First-principles data

crystal; symmetry; case; method; remark; binding energy of the lowest-energy configuration found (positive = attractive) [eV]
copper; Fm-3m; P–P solute pair (both atoms on Cu lattice sites), 108-atom host supercell; PBEsol on rescaled r²SCAN geometries; "the same calculation in r2SCAN missed its lab check on indium's pairs in Cu and Ag; the two sharing one site, which wasn't tried, may be lower"; 0.004